DFT results

At the LAK on r²SCAN geometries level, a Ga atom (bonded to 4 O; 2.89 Å from the defect) at an O vacancy (charge +2; the missing O was bonded to 1 In, 1 Ga and 1 Zn; nearest metals In at 2.6 Å, Zn at 2.7 Å, Zn at 2.8 Å, Ga at 2.9 Å and In at 3.1 Å) in InGaZnO₄ quenched into the amorphous state at 270 K ps⁻¹ (remark: such values missed their lab check; a learned potential made the glass; includes a lasting rearrangement of the glass) shows a NQCC C_Q for Ga-71 of 17.8 MHz.